Calculated properties

According to MACE-MPA-0 (machine-learned potential), Ga substituting for Zn in MgCd2ZnS4 (space group P3m1) (1 in 4) has a substitutional energy of 0.63 eV.

At the LDA level, ScAlO₃(100) (space group No. 12) (thickness t = 18.5 Å) shows a calculated band gap of 4.06 eV.